First-principles data

crystal & symmetry & theory & remark & log10 tracer self-diffusion coefficient of fluorine at 800 K with no defects introduced (DFT-corrected force-field MD, value or upper bound) [cm²/s] & log F-ion conductivity (or upper bound) of the defect-free crystal at 800 K [log₁₀ of S/cm] \\
\hline
Cs2 Cu1 F6 Rb1 & Fm3̄m & PET-OMat corrected by r2SCAN+U, by classical dynamics & an upper limit & -8.50 & -3.67 \\